Simulation summary

r2SCAN gives Sr2HgP2 (strontium mercury phosphide) (Cmc21, orthorhombic) a unit-cell parameter a of 4.340 Å, a length of lattice vector b of 16.62 Å and a c of 7.491 Å.
PBEsol+DMFT predicts that In substituting for Fe in B2 CoFe (Pm-3m) (1 in 16) has a largest paramagnetic-state d-shell local moment at long times of 2.376 Bohr magnetons and a max. instantaneous d moment of 2.650 Bohr magnetons.
HSE12 gives the Co-Pt-Ni compound CoPt4Ni4 (I4/mmm, tetragonal) (remark: doubtful: the cells may be in different spin or electronic states, so their differences needn't come from the stated change) a DOS near E_F (about ±0.4 eV) of 0.366 states/eV per atom and a spin polarization ratio near the Fermi energy of -21.79 %.
WC gives ZrTiTa2Si8 (zirconium titanium tantalum silicide) (C2, monoclinic) a DOS near E_F (about ±0.4 eV) of 0.417 states/eV per atom.
PET-OMat-S (machine-learned potential) predicts that Li substituting for Cu (site 1 of 4) in Cu10Sn3 (P63/m) (1 in 20) has a substitution energy of -0.82 eV.
PBEsol predicts that Si-site Al (Al_{Si}) in Sr2AgGeSi2 (Fmmm, orthorhombic) (site fraction 1/8) has a DOS near E_F (about ±0.4 eV) of 0.297 states/eV per atom.
LDA predicts that a 2D sheet of Zr2Sn3S3Se7 (Cm, monoclinic) (1-layer-thick film) has a DOS near E_F (about ±0.2 eV) of 0.165 states/eV per atom.
r2SCAN predicts that a neutral Al vacancy defect (v_{Al}) (site 2 of 5) in GaAl5P2As4 (P3m1, trigonal) (48 atoms per supercell, pure elements as reference) (remark: doubtful) has an energy of formation of 4.30 eV.
HSE06 predicts that a (100)-oriented surface of KAuBr3 (potassium gold bromide) (C2/m, monoclinic) (film 21.5 angstroms in thickness) has an electron affinity of 4.99 eV.
r2SCAN gives K2H6CoP2O8 (C2/m) a largest atomic spin magnetic moment of 2.668 Bohr magnetons.
PBEsol gives K2MgZrSe3S (Pm) a V/N of 24.8 Å³/atom.
r2SCAN predicts that Pd3Au3InSb (palladium gold indium antimonide) (Pm, monoclinic) has a calculated energy band gap of 0.00 eV.
r2SCAN+SOC gives the Ta-W-Mo compound Ta3W4Mo (P4/mmm, tetragonal) a DOS near E_F (about ±0.4 eV) of 0.538 states/eV per atom.
HSE06 gives the (11-20) surface of Hf4C3 (R-3m) (4.9 Å film) a DOS near E_F (about ±0.2 eV) of 0.426 states/eV per atom.
BEEF-vdW predicts that Y-site Ta (Ta_{Y}) in Y-Pt-Cu compound YPt2Cu (I4/mmm, tetragonal) (site fraction 1/8) (remark: doubtful: it includes the strain energy of another functional's geometry) has a substitution energy of 1.06 eV.
MS-PBEl gives B substituting for Pt (site 1 of 3) in PtS (P42/m) (1 in 16) a cell spin magnetic moment of 0.997 Bohr magnetons and a largest atomic spin magnetic moment of 0.309 Bohr magnetons.